DFT results

Mg$_7$SnO$_8$ [R$\bar{3}$m] was studied in mBJ (remark: doubtful: the gap is so narrow that the bands may be inverted), where its harmonic mean of the directional hole effective masses equals 0.818 m_e.

wurtzite-stannite Cu$_2$ZnSiSe$_4$ (at 2 GPa) was studied in HSE12, where its photon energy at which the absorption coefficient reaches 10 μm⁻¹ equals 3.612 eV, its reflectivity R(λ = 589 nm) equals 22.24 %, its n at 589 nm equals 2.785, its extinction coefficient at 589 nm equals 0.001, its n at 193 nm equals 2.663 and its extinction coefficient at 193 nm equals 1.511.

Within B1WC, CaAl2ZrO6 [R3] is found to have a calculated direct gap E$_g$,dir of 6.078 eV.

Within SevenNet-0 (machine-learned potential), Ba4Sn3O10 [I4/mmm] is found to have a bulk modulus B$_0$ of 113 GPa.

Sc$_5$Ag$_4$Zn [P4/mmm] was studied in optB86b-vdW, where its density of states within about 0.2 eV of the Fermi energy equals 0.880 states/eV per atom.

ScAgHfTe$_4$ [Imma] was studied in PET-MAD-S 1.6 (machine-learned potential), where its V/N equals 31.0 Å³/atom.

Within r²SCAN, Ni3AgSn2Sb [Cm] (at 4 GPa) is found to have a d$_{max}$ from Ni to its first coordination shell of 2.766 angstrom and a ΔV/V$_0$ of -3.367 %.

Within rVV10, Ta$_2$MoS$_5$Se [Cm] (sheared by +4.5% between the [100] and [010] axes) is found to have a density of states within about 0.2 eV of the Fermi energy of 0.659 states/eV per atom, a strain energy of 7.952 meV per atom and a τ of 2.845 GPa.